Computed values

compound & symmetry & case & theory & result \\
\hline
W2MoN3 & P-6m2 & neutral W vacancy, under +2% of biaxial strain in the (0001) plane, 24-atom cell & DFT (PBE) & density of electronic states g(E) within roughly 0.4 eV on either side of the Fermi level 0.465 states/eV per atom \\
chalcopyrite CdGeAs2 & I-42d & (110) surface, 12.6 Å film & r2SCAN meta-GGA & ionization potential (IP) 5.21 eV \\